[BEEF-vdW] orthorhombic BiMnO3(0 0 1) surface [#62], 10.8-Å-thick slab: vacuum work function = 4.61 eV
[LDA] Cr2Te2BrI, lead incorporated on the chromium sublattice (PbCr) (next to 2 Br and 4 Te) in a sheet, substituted fraction x = 1/12: N(E) within ~0.4 eV of E_F = 0.372 states/eV per atom, spin polarization near the Fermi level = 67.02 %, net spin magnetization integrated over the cell = 32.6 μ_B, largest local magnetic moment (spin contribution) = 3.407 μ_B
[GGA-PBEsol] rhombohedral MgHg2Zn2Te5 [#160]: atomic volume = 31.5 Å³/atom
[LDA] triclinic Hf4TaSSe9 [#1], neutral tantalum-on-hafnium antisite defect (TaHf) (site 3 of 4), relative to the pure elements, supercell of 30 atoms (remark: doubtful: it includes the strain energy of another functional's geometry): formation energy E_f = 1.93 eV
[PET-OMat-S+D3(BJ) (machine-learned potential)] trigonal InGeTe3 [#162]: Hill shear modulus = 15.19 GPa, Young's modulus (Voigt–Reuss–Hill average) = 37.91 GPa, C11 = 70.14 GPa, C12 = 21.33 GPa, C13 = 13.85 GPa, C33 = 23.25 GPa
[r²SCAN] monoclinic Mg3LaRh8 [#8], neutral magnesium-on-rhodium antisite defect (MgRh) (site 2 of 4), periodic cell with 36 atoms (remark: doubtful: the result may have an error that comes from the set-up or the analysis): average outward displacement of the defect's nearest neighbors = 0.026 Å
[GGA-PBEsol] monoclinic Ag4Al3(0 1 0) surface [#8], 5.9-Å-thick slab: surface energy γ = 1.12 J/m2
[r²SCAN] tetragonal MgPb2S2Se [#139], phosphorus incorporated on the selenium sublattice (PSe), substituted fraction x = 1/5: a-axis lattice constant = 4.130 Å, unit cell dimension c = 17.38 Å, avg. dopant–NN distance (6 neighbors) = 2.723 Å, ΔV_atom/V_atom = -0.905 %
[GGA-PBEsol] tetragonal Rh5Zn [#123]: N(E) within ~0.2 eV of E_F = 1.221 states/eV per atom, Hill shear modulus = 131.5 GPa, Young's modulus (Voigt–Reuss–Hill average) = 336.5 GPa, C11 = 461.5 GPa, C12 = 124.9 GPa, C13 = 194.7 GPa
[HSE] tetragonal Ir2InGa [#123]: N(E) within ~0.4 eV of E_F = 0.250 states/eV per atom
[r²SCAN] orthorhombic WVO4(1 0 0) surface [#31], 5.6-Å-thick slab: mean NN distance = 1.809 Å, slab thickness between the outermost nuclei = 4.620 Å, minimum interatomic distance = 1.758 Å
[HSE] tetragonal Ba2Ag(1 1 0) surface [#139], 11.5-Å-thick slab: calculated bandgap energy = 0.00 eV
[GGA-PBEsol] ZrTa5Mo6 [C2/m], neutral Mo vacancy (14-fold site), 24-atom cell, from the pure elements (remark: doubtful: it relaxed to a cell whose proportions differ from the given one's by over 8%): formation energy E_f = 2.88 eV
[HSE03+SOC] monoclinic TiSnSe2Te2 [#10]: N(E) within ~0.2 eV of E_F = 0.256 states/eV per atom
[r²SCAN] trigonal Ca2MgAg3(10-10) surface [#164], 8.7-Å-thick slab: surface energy γ = 0.76 J/m2
[SCAN+rVV10] CuInSiO4 [Imma], Al substituting for Si, 1 in 6 (remark: doubtful: it includes the strain energy of another functional's geometry): ΔE_sub = -0.32 eV
[SOGGA] MgCdZn6S8 [P-42m], neutral Zn vacancy (site 2 of 3), 32-atom cell (remark: doubtful: the moment doesn't fit the electron count, so bands are partly filled on this k-mesh): calculated largest energy gap near the Fermi level = 1.860 eV, calculated energy of the lowest unoccupied state relative to the highest occupied state = 0.000 eV
[GGA-PBEsol] CsBiN [C2/m], As substituting for N, 1 in 8: ΔE_sub = 1.22 eV
[r²SCAN] SrZrGeO5 [C2/c]: a-axis lattice constant = 6.986 Å, lattice parameter b = 9.364 Å, unit cell dimension c = 7.526 Å
[r²SCAN+SOC] tetragonal Zr3TiN4 [#139]: N(E) within ~0.2 eV of E_F = 0.372 states/eV per atom
[LDA] tetragonal In2GaAl3Sb6 [#115], neutral indium vacancy defect (VIn), relative to the pure elements, supercell of 24 atoms (remark: doubtful: it includes the strain energy of another functional's geometry): formation energy E_f = 2.79 eV
[HSE] monoclinic Cd2Zn3S5(0 1 0) surface [#8], 5.8-Å-thick slab: CBM depth below vacuum = 3.45 eV
[r²SCAN+rVV10+SOC] monoclinic Mg2Pb5S4Se3 [#8], bismuth incorporated on the selenium sublattice (BiSe) (site 2 of 3), substituted fraction x = 1/9: ΔE_sub = 2.50 eV
[r²SCAN] monoclinic Ti3Se4(0 1 0) surface [#12], 6.9-Å-thick slab: vacuum work function = 4.84 eV